When mixed Cl/F-terminated Si(100)-(2×1), made from the one-Cl-per-dimer-atom surface by replacing 5.1 Cl per nm² with F (cell area 1.18 nm²) is calculated with r²SCAN+rVV10 (remark: this method missed its lab check on level shifts), the change in vacuum level on surface modification, aligned to the potential in the slab interior is 0.37 eV. When wurtzite-type ZnO(0001) after fluorination to 5.6 bridge-bonded F nm⁻² and subsequent adsorption of 5.5 HF nm⁻² (cell area 1.08 nm²) is calculated with RPBE//r²SCAN+rVV10 (remark: a rebuilt layer, which a real surface needn't reach; the polar slab has an unscreened field), the change in vacuum level on surface modification, aligned to the potential in the slab interior is -0.98 eV. We ran HSE06//r²SCAN+rVV10 on amorphous HfO2 with a starting OH coverage of 6.7 nm⁻² and an adsorbed HCl loading of 6.7 nm⁻² (cell area 1.20 nm²) (remark: a rebuilt layer, which a real surface needn't reach; one patch of a glass that a learned potential made) and found that its change in vacuum level on surface modification, aligned to the potential in the slab interior is 1.59 eV. When initially bare β-Si3N4(10-10), after adsorbing 6.8 HCl per nm² (1.32 nm² cell) is calculated with rev-vdW-DF2//r²SCAN+rVV10 (remark: a rebuilt layer, which a real surface needn't reach), the change in vacuum level on surface modification, aligned to the potential in the slab interior is -0.46 eV.